First-principles data

| formula | case | functional | remark | log10(k/s⁻¹) from the adsorbed state at 100 °C | log10(k/s⁻¹) from the adsorbed state at 200 °C | log10(k/s⁻¹) from the adsorbed state at 300 °C | log10(k/s⁻¹) from the adsorbed state at 400 °C |
|---|---|---|---|---|---|---|---|
| low-cristobalite SiO2(101) carrying 4.9 single (Q³) SiOH groups per 100 Å² | reaction Sn-O-H* + SiH(NMe2)3 → Sn-O-SiH(NMe2)2* + HNMe2 (next cycle's ligand exchange; following O-H* + SnCl4 → O-SnCl3* + HCl and then O-SnCl3* + H2O → O-SnCl2(OH)* + HCl and then O-SnCl2(OH)* + H2O → O-SnCl(OH)2* + HCl and then O-SnCl(OH)2* + H2O → O-Sn(OH)3* + HCl; the grafted Sn is bonded to one O and one OH of the surface), simulation box cross-sectional area: 1.63 nm2 | transition-state theory on HSE06-D3(BJ)//r2SCAN+rVV10 | r2SCAN+rVV10 missed its lab check on barriers; a lower path may exist; the barrier may be largely the molecule's release from another site; the starting surface has a lower form | 5.8 | 7.3 | 8.3 | 9.0 |